Calculated properties

We ran HSE06 on LaAuGaAl2 (1 0 0) (Imm2) (4.3 Å film) (remark: doubtful) and found that its density of states within about 0.2 eV of the Fermi level is 0.374 states/eV per atom.
We ran r2SCAN on Hf2Zn2Ga (P4/mbm) and found that its density of states within about 0.2 eV of the Fermi level is 0.407 states/eV per atom.
When Co2Pt (0 0 1) (I41/amd) (5.5 Å film) is calculated with N12, the density of states within about 0.2 eV of the Fermi level is 1.565 states/eV per atom, the spin polarisation near the Fermi level is -68.10 % and the largest spin moment on one atom is 1.830 μB.
We ran HSE06 on MoPt (1 1 0) (Pmma) (4.6 Å film) and found that its density of states within about 0.2 eV of the Fermi level is 0.646 states/eV per atom.
We ran r2SCAN+D3(BJ) on ScPd2AgGa2 (P-3m1) and found that its density of states within about 0.2 eV of the Fermi level is 0.393 states/eV per atom.
When MgSc4Al5 (P4/mmm) is calculated with PBEsol, the density of states within about 0.2 eV of the Fermi level is 0.573 states/eV per atom, the shear modulus (Hill average) is 41.90 GPa, the Young's modulus (Hill average) is 105.8 GPa, the elastic constant C11 is 112.1 GPa, the elastic constant C12 is 51.85 GPa and the elastic constant C13 is 66.40 GPa.
We ran r2SCAN+SOC on YRuSn3 (1 0 0) (I4mm) (9.3 Å film) (remark: doubtful: the cells may differ in a second way, such as a distortion that only some of them made, so their differences needn't come from the stated change) and found that its density of states within about 0.2 eV of the Fermi level is 0.504 states/eV per atom.
We ran PBEsol on Ag7In3 (1 0 0) (C2/m) (14.6 Å film) (remark: doubtful) and found that its density of states within about 0.2 eV of the Fermi level is 0.349 states/eV per atom.
When CuAuSn (1 1 0) (F-43m) (4.3 Å film) is calculated with PBEsol (remark: doubtful), the density of states within about 0.2 eV of the Fermi level is 0.743 states/eV per atom.
When the (100) surface of CuZrP2 (P4/nmm) (8.9 Å film) is calculated with MS-B86bl (remark: doubtful), the density of states within about 0.2 eV of the Fermi level is 0.360 states/eV per atom.
When NbCoB2 (0 1 0) (Pnma) (4.7 Å film) is calculated with LDA, the density of states within about 0.2 eV of the Fermi level is 0.833 states/eV per atom.
We ran r2SCAN on a film with its surfaces parallel to the (11-20) planes of RuCu (about 8 Å thick, with Ir for the outermost Ru) and found that its density of states within about 0.2 eV of the Fermi level is 1.139 states/eV per atom.
When a film with its surfaces parallel to the (101) planes of CaY4Pt5 (about 10 Å thick ({510} on the underlying cubic axes), with Pd for the outermost Pt) is calculated with BLYP, the density of states within about 0.2 eV of the Fermi level is 0.568 states/eV per atom.
When a freestanding sheet of TiSn2Se6 (C2/m) (1 layer) is calculated with LDA, the density of states within about 0.2 eV of the Fermi level is 0.237 states/eV per atom.
We ran SG4 on TaNb2C3 (1 0 0) (P4/nmm) (9.4 Å film) and found that its density of states within about 0.2 eV of the Fermi level is 0.351 states/eV per atom.
We ran r2SCAN+rVV10 on a sheet of ScCl (R-3m) (1 layer) and found that its density of states within about 0.2 eV of the Fermi level is 1.637 states/eV per atom.